Task: estimate the HSE06 on r²SCAN geometries result for an O atom (neighbours Zn at 1.96 Å (which has 4 O), Zn at 2.13 Å (4 O), In at 2.17 Å (5 O), In at 2.30 Å (4 O); 2.91 Å from the defect) at an O vacancy holding one H (charge 0; as H on metal; the missing O was bonded to 2 In and 2 Zn; nearest metals In at 1.8 Å, In at 2.0 Å, In at 2.5 Å, Zn at 2.5 Å and Zn at 2.8 Å) in non-crystalline In–Ga–Zn oxide with [In]:[Ga]:[Zn] = 5:1:6 (remark: a learned potential made the glass; it may ionize in a larger cell; this form is never the stable one in HSE06).
Answer: s-orbital spin population in the atom's PAW sphere 0.008 electrons and p-electron spin moment of the atom within its PAW sphere 0.049 electrons

Task: estimate the rev-vdW-DF2 result for the Al(CH3)ClI* → Al(CH3)Cl* + I* step on the Al-terminated γ-TiAl(110) slab (remark: this method missed its lab check).
Answer: activation energy (Ea) relative to the adsorbed reactant state 0.02 eV and transition-state energy referenced to the vapor-phase reactant -1.80 eV

Task: estimate the r²SCAN ΔSCF result for a Zn atom (neighbours O at 1.93, 1.95 and 2.03 Å; H at 1.65 Å; nearest metal Zn at 2.54 Å; 1.65 Å from the defect) at an O vacancy holding two H (charge 0; as two H on metals; the missing O was bonded to 1 In, 1 Ga and 1 Zn; nearest metals Zn at 2.1 Å, In at 2.1 Å, Zn at 2.7 Å, Ga at 3.0 Å and Ga at 3.1 Å) in a-InGaZnO4 model prepared by cooling at 3 K/ps (remark: not checked against measurements; a learned potential made the glass).
Answer: XPS chemical shift ΔEb of the Zn 2p level relative to its mean in the defect-free film 0.07 eV

Task: estimate the a collision-limit estimate on PBE0-D3(BJ) result for the gas-phase reaction POCl3 → POCl2 + Cl (remark: not checked against measurements).
Answer: log10 of the upper limit to the high-pressure-limit rate constant (s⁻¹) at 200 °C -21.2, log10 of the upper limit to the high-pressure-limit rate constant (s⁻¹) at 300 °C -14.4 and log10 of the upper limit to the high-pressure-limit rate constant (s⁻¹) at 400 °C -9.6

Task: estimate the HSE06 on r²SCAN+rVV10 geometries result for a vacuum-separated HfO2 (100) slab containing 6 cation planes and constructed from the antipolar orthorhombic structure (space group Pbca) (hkl for a 10.0 × 5.2 × 5.0 Å cell, ε_biax = +1.5%, bare) (remark: not checked against measurements; it may have no barrier to the lower form; only metastable; the k-mesh can miss a band edge).
Answer: electron affinity measured from the bulk EC to the mean of the two surface vacuum levels 2.77 eV

Q: What does ωB97M-V//ωB97X-D3(BJ) give for gaseous ReBr5 (name: rhenium pentabromide) (remark: not checked against measurements)?
A: The vertical electron affinity EA_v is 3.55 eV.

Task: estimate the HSE06-D3(BJ)//r²SCAN+rVV10 with a CCSD(T) cluster correction result for the etch step (*O)3Si(CF3) + HF(g) + H2O(g) → (*O)2SiF(CF3) + *OH + H2O(g) (HF breaking the Si-O back bond, with H2O as the proton's relay) on α-cristobalite SiO2(101) with 4.9 single silanols per nm² (1.63 nm² cell) (remark: r2SCAN+rVV10 missed its lab check on barriers; a better way to the gas may need less; a lower path may exist; the saddle may be that of another motion).
Answer: overall reaction barrier, taken as the greatest climb from any state to a later one on the energy profile including desorption 2.18 eV

Q: What does DD-PBE0 on r²SCAN+rVV10 geometries give for the rutile modification of TiO2 (epitaxial (111) film with 25% of the strain needed to match WO2, C2/c symmetry) (remark: not checked against measurements)?
A: The theoretical band gap is 3.08 eV.

Q: What does r²SCAN+rVV10 give for substitutional defect Pt_W in an unsupported 2H-WSe2 sheet one monolayer thick?
A: The lowest-energy charge state for a mid-gap Fermi level is 0.00 e.

Task: estimate the optB88-vdW//rev-vdW-DF2 result for the bond scission of adsorbed CH3CCC(CH3)O that gives CH3CCCCH3* and O* on molybdenum (110) (remark: the same calculation in rev-vdW-DF2 missed its lab check).
Answer: activation energy (Ea) relative to the adsorbed reactant state 0.22 eV and transition-state energy referenced to the vapor-phase reactant -4.58 eV

Q: What does HSE06 on r²SCAN+rVV10 geometries give for Pca2₁ Hf0.5Zr0.5O2 with 6.25% Ti on the cation sites (film orientation (001), +1% biaxial strain, Hf15Zr15Ti2O64 simulation cell, one quasi-random structure) (remark: not checked against measurements)?
A: The theoretical band gap (counting any defect levels) is 4.68 eV.

Q: What does r²SCAN+rVV10 give for wurtzite Al0.67Sc0.33N with Y on 4.17% of the cation sites (stress-free, one quasi-random Al30Sc16Y2N48 cell, single domain)?
A: The clamped-ion piezoelectric stress constant e33 is -0.50 C/m2, the internal-strain contribution to the piezoelectric constant e33 is 3.12 C/m2 and the clamped-ion component C33 of the elastic tensor is 353 GPa.

Q: What does HSE06 on r²SCAN geometries give for an In atom (bonded to 7 O at 2.12 to 2.56 Å) in amorphous In-Ga oxide (In:Ga = 1:1) (defect-free, quenched sample 1) (remark: such values missed their lab check, which had only other elements; a learned potential made the glass)?
A: The ¹¹⁵In C_Q is 116 MHz.

Task: estimate the r²SCAN+rVV10 result for the 6-cation-layer brookite TiO2(001) slab in vacuum (Miller indices referred to a 9.2 × 5.4 × 5.1 Å cell, 1 H2O adsorbed per 50 Å² surface cell on each side) (remark: not checked against measurements).
Answer: avg. bond length of surface O (CN = 2) 1.84 Å, avg. Bader charge of surface O (CN = 2) -1.11 e, avg. bond length of surface O (CN = 3) 1.97 Å, avg. Bader charge of surface O (CN = 3) -1.18 e, mean metal–ligand bond length of surface OH species attached to 1 metal centre 1.79 Å and mean QTAIM charge of surface OH with 1 nearest-neighbour cation -0.52 e

Q: What does r²SCAN+rVV10 give for a free-standing (100) film of 6 cation layers cut from polar orthorhombic (Pca21) ZrO2 (polar axis c, with 1 HF taken up on each face per 26 Å² cell) (remark: not checked against measurements)?
A: The avg. bond length of surface F (CN = 2) is 2.13 Å, the avg. Bader charge of surface F (CN = 2) is -0.76 e, the avg. bond length of surface O (CN = 2) is 1.99 Å, the avg. Bader charge of surface O (CN = 2) is -1.22 e, the avg. bond length of surface O (CN = 3) is 2.15 Å and the avg. Bader charge of surface O (CN = 3) is -1.35 e.

Q: What does ωB97X-D3(BJ) give for gaseous CoH(CO)4⁺ (doublet, cation of: tetracarbonylhydridocobalt)?
A: The maximum bond angle θ(C-Co-H) is 174 deg.

Task: estimate the CCSD(T)//ωB97X-D3(BJ) result for the gas-phase dissociative ionization e⁻ + BCl(AsH3) → B(AsH3)⁺ + Cl + 2 e⁻ (remark: not checked against measurements; the neutral has a lower form).
Answer: thermodynamic threshold energy at 0 K 11.69 eV

Q: What does harmonic transition-state theory on RPBE//rev-vdW-DF2 give for the reaction chain-C6* → 2 CCC* on Al/Ni-terminated NiAl(110) (chain-C6: a chain of bare carbon atoms)?
A: The log₁₀ of the forward rate constant kf (s⁻¹) at 200 °C is -6.0, the log₁₀ of the forward rate constant kf (s⁻¹) at 300 °C is -2.9, the log₁₀ of the forward rate constant kf (s⁻¹) at 400 °C is -0.7 and the base-10 logarithm of the per-site reverse rate constant in s⁻¹ at 300 °C and unit coverages is 6.8.

Q: What does r2SCAN give for Sc-doped wurtzite GaN with Sc on 50% of cation sites, filling adjacent (0001) planes one after another (unstrained single-domain Ga24Sc24N48 supercell) (remark: the same calculation in r2SCAN+rVV10 missed its lab check)?
A: The piezoelectric strain coefficient d33 is 7.8 pm/V, the piezoelectric strain coefficient d31 is -3.3 pm/V, the piezoelectric strain coefficient d15 is -4.9 pm/V and the clamped-film piezoelectric coefficient d33,f along c is 4.64 pm/V.

Task: estimate the transition-state theory on optB88-vdW//r²SCAN+rVV10 result for the reaction Ru(C6H6)(chd) → Ru(chd)* + C6H6* (Ru(C6H6)(chd) = (benzene)(1,3-cyclohexadiene)ruthenium) at a full inhibitor layer of acetylacetone (enol) (bound by Hacac → C5H7O2* + ½ H2; 3.4 per nm²) on clean TiN(100) (1.78 nm² periodic slab, gas held at 10 Pa) (remark: not checked against measurements; a structure isn't fully relaxed; a surface atom is drawn up, over an unknown barrier; from a constrained structure, not a true saddle; its electronic state is in doubt; with estimated vibrations).
Answer: common logarithm of the forward reaction rate coefficient (per second, from the adsorbed state) at 250 °C -44.8

Task: estimate the ωB97M-V/SMD//B3LYP-D4 result for the reaction of the HF2⁻ ion with SiH2(GeH3)-H (a cluster model of SiGe) in water that breaks the Si-H bond (with 3 extra explicit water molecules and 1 M etchant, via an associative route) (remark: this method missed its lab check).
Answer: ΔG of the reactant complex vs. separated reactants (25 °C) 29.9 kJ/mol, first transition-state free energy referenced to the reactants at infinite separation (silicon–fluorine bond formation, 25 °C) 62.3 kJ/mol, Gibbs free energy of the intermediate (adduct) relative to the separated reactants at 25 °C 54.7 kJ/mol, ΔG(TS2, Si–H cleavage + H transfer) vs. separated reactants at 25 °C 73.1 kJ/mol and relative free energy of the product complex (PC) at 25 °C, with the sum of the isolated reactants set to zero -53.7 kJ/mol

Task: estimate the r²SCAN+rVV10 result for the band of the antisymmetric Ga-F stretch of F bonded to two Ga (mixed with the skeletal bend at Ga bonded to two F and three O; 4 modes per cell) on fluorinated β-Ga2O3(010), with 2.9 terminal F and 8.7 bridging F per nm² (cell area 1.4 nm²) (remark: noisy force constants).
Answer: Cartesian interatomic force constant along the bond 12.0 eV/Å² and relative contribution of the named vibration to the band 79 %

Task: estimate the ωB97X-D3(BJ) result for gaseous WO2H (name: hydridodioxotungsten).
Answer: Hirshfeld partial charge on tungsten 0.75 e, charge on each oxygen atom by Hirshfeld partitioning -0.33 e, Hirshfeld partial charge on hydrogen -0.09 e, spin population (Hirshfeld) of the tungsten atom 0.95, spin population (Hirshfeld) of each oxygen atom 0.02 and spin population (Hirshfeld) of the hydrogen atom 0.01

Q: What does r2SCAN give for a Ga atom (bonded to 5 O; 2.44 Å from the defect) at an O vacancy (charge +2; the missing O was bonded to 3 Ga; nearest metals Ga at 1.9 Å, Ga at 1.9 Å, Ga at 2.4 Å, Zn at 2.7 Å and Zn at 3.1 Å) in non-crystalline In–Ga–Zn oxide with [In]:[Ga]:[Zn] = 1:3:2 (remark: not checked against measurements; a learned potential made the glass; without the cell's charged background, about 0.2 eV higher per unit of positive charge; with the core hole its sign may differ)?
A: The Ga 1s binding energy shift without final-state effects, relative to the Ga average in the defect-free film is 0.36 eV and the ΔEB(Ga 1s, initial state) with respect to the same site in the defect-free cell is 0.60 eV.